First-principles data

## Al6PAs5 (space group C222, #21), +0.75% (001) biaxial strain
r²SCAN results
lowest optical phonon at the zone centre (negative if imaginary): 100.8 cm⁻¹
mean lattice thermal conductivity at 300 K: 54.26 W/(m K)
mean lattice thermal conductivity at 300 K with a single isotope of each element: 54.26 W/(m K)

## Zn5S2Se3 (space group Imm2), +1.2% uniaxial strain along [010]
r²SCAN results
lowest optical phonon at the zone centre (negative if imaginary): 57.61 cm⁻¹
mean electronic relative permittivity: 6.017
long-wavelength refractive index (mean over directions): 2.453

## ordered Zn0.5Hg0.5Se (space group Cm, #8), ε_[001] = +2%, uniaxial
HSE06 results
calculated band gap: 0.9 eV

## SnTiTe2Se2 (space group C2, #5)
LDA results
volume: 30 Å³ per atom

## Ti3MoCN (space group Amm2, #38)
PBEsol results
volume: 12 Å³ per atom

## Co5MnP (space group P4/mmm, #123)
r²SCAN results
calculated band gap: 0.0 eV

## Al2CuTa3 (space group P2/m, #10)
PBEsol results
longitudinal speed of sound in a polycrystal: 4.737 km/s
transverse speed of sound in a polycrystal: 2.367 km/s
elastic Debye temperature: 315.4 K

## NbZr2C (space group P-6m2, #187)
HSE06 results
formation energy: -0.4 eV per atom

## SrCo2In2 (space group I4/mmm)
PBEsol results
remark: without LO-TO splitting
highest zone-center phonon: 298 cm⁻¹

## In2Pt3Ti (space group P4/mmm, #123)
MACE-MPA-0 (machine-learned potential) results
remark: doubtful: it relaxed to a cell whose proportions differ from the given one's by over 8%
formation energy: -0.6 eV per atom

## Sn2Cu2Mg (space group C2/m, #12)
PBEsol results
volume: 20 Å³ per atom

## InCdRbBr6 (space group P312, #149)
r²SCAN results
volume: 37 Å³ per atom